- RbZnPO4 (space group P21): DFT-r2SCAN (remark: signs depend on the cell's orientation) piezoelectric coefficient e34 -0.08 C/m², piezoelectric coefficient e36 0.00 C/m²
- 21R-SiC (space group R3m, no. 160): DFT-r2SCAN (remark: signs depend on the cell's orientation) piezoelectric coefficient e15 0.03 C/m², piezoelectric coefficient e22 -0.01 C/m², piezoelectric coefficient e31 0.00 C/m², piezoelectric coefficient e33 0.02 C/m²
- ZnInGaSe3S (space group P1): r2SCAN+rVV10 and r2SCAN (remark: signs depend on the cell's orientation) piezoelectric coefficient e11 0.01 C/m², piezoelectric coefficient e12 0.01 C/m², piezoelectric coefficient e13 0.01 C/m², piezoelectric coefficient e14 0.16 C/m², piezoelectric coefficient e15 0.06 C/m², piezoelectric coefficient e16 0.01 C/m²
- NbAg₃S₄ (space group P-43m, no. 215): r2SCAN+rVV10 and r2SCAN (remark: signs depend on the cell's orientation) piezoelectric coefficient e14 -0.03 C/m²